We ran HSE06+D3 on W2Mo7Se4S62 (C2) and found that its formation energy from the elements is -0.3 eV/atom.
We ran r²SCAN on La₂Ti₃O₉ (I4/mcm) and found that its formation energy from the elements is -3.6 eV/atom.
When K₂PdS (Cmcm) is calculated with r2SCANh, the formation energy from the elements is -0.9 eV/atom.
We ran r²SCAN on GaAl₃O₆ (R3) and found that its formation energy from the elements is -3.0 eV/atom.
When calcium metaphosphate (C2/c) is calculated with r2SCAN+rVV10, the formation energy from the elements is -2.7 eV/atom. In the lab, CaP2O6 (amorphous) shows a formation enthalpy of -587 kcal/mol (298 K).
When VSbO₃ (Pnma) is calculated with r2SCAN+rVV10, the formation energy from the elements is -1.9 eV/atom.
We ran r²SCAN on ScZrSi₃Cl (Cmcm) and found that its formation energy from the elements is -1.0 eV/atom.
We ran r2SCAN+U on CuFe₃O₆ (R3) and found that its formation energy from the elements is -1.4 eV/atom.
When Al₂TeO₆ (Pnma) is calculated with r²SCAN, the formation energy from the elements is -2.3 eV/atom.
We ran r2SCAN+rVV10 on Ni26Bi15S16 (Pm) and found that its formation energy from the elements is -0.3 eV/atom.
When Mg₃Pt₃Ru₄Ir₂O₂₄ (Immm) is calculated with r²SCAN, the formation energy from the elements is -1.3 eV/atom.
We ran HSE on Ni₃MnO₆ (R3) and found that its formation energy from the elements is -1.3 eV/atom.
When Zn₅O₄S (Cmc2₁) is calculated with r²SCAN, the formation energy from the elements is -1.5 eV/atom.
We ran r²SCAN on PbTcO₃ (Cmc2₁) and found that its formation energy from the elements is -1.5 eV/atom.
We ran HSE on Rb2Sn2O3 (R-3m) and found that its formation energy from the elements is -1.4 eV/atom.
When Ca₂LaMg₂Ge₂O₈(AsO₄) (I4₁/acd) is calculated with r²SCAN, the formation energy from the elements is -2.7 eV/atom.
We ran r²SCAN on CaAg₃HfTa₃O₁₂ (R3c) and found that its formation energy from the elements is -2.6 eV/atom.
When PtInSi4P3 (P1) is calculated with GGA-PBEsol, the formation energy from the elements is -0.2 eV/atom.
When Mg₆Nb₅O₁₇(PO₄) (Pc) is calculated with r2SCANh, the formation energy from the elements is -2.9 eV/atom.
When BaAl₂C₂ (P3̄m1) is calculated with r2SCANh, the formation energy from the elements is -0.1 eV/atom.
We ran r²SCAN on Ba₁₂Lu₂₂AgInO₄₈ (P1) and found that its formation energy from the elements is -3.4 eV/atom.
When LuPt (Pm3̄m) is calculated with r²SCAN, the formation energy from the elements is -1.3 eV/atom. Measurements on LuPt (Pnma) find a formation enthalpy of -236.8 kJ/mol (298 K, high temperature calorimetry).
We ran r²SCAN on Mg₂ZnP₂ (I4̄2d) and found that its formation energy from the elements is -0.6 eV/atom.
When AlB₄ (Pnma) is calculated with r²SCAN, the formation energy from the elements is 0.1 eV/atom.